Computed values

LaCuGe in #194 was studied in r2SCAN, where its absorption of a small sphere in water (400 to 700 nm) equals 15 μm²/μm³ and its absorption of a small sphere in water (700 to 1350 nm) equals 4.9 μm²/μm³.